First-principles data

Within RPBE on rescaled r2SCAN geometries, the bound vacancy–iodine pair in Ir (space group Fm-3m) (equilibrium vacancies, 1 bar HI + 1 bar H2, compound formation excluded) (remark: not checked against measurements) is found to have a log₁₀ solubility of I (I/host atomic ratio) at 100 °C of -69.7, a log₁₀ solubility of I (I/host atomic ratio) at 400 °C of -40.8 and a log₁₀ solubility of I (I/host atomic ratio) at 800 °C of -27.3.
Within RPBE on rescaled r2SCAN geometries, interstitial I in TiN (space group Fm-3m) (I takes a site of N and pushes that atom out, under 1 bar of I2, if no compound forms) (remark: not checked against measurements; the small cell strains the interstitial, raising its energy) is found to have a log₁₀ solubility of I (I/host atomic ratio) at 100 °C of -195.8, a log₁₀ solubility of I (I/host atomic ratio) at 400 °C of -110.6 and a log₁₀ solubility of I (I/host atomic ratio) at 800 °C of -71.1.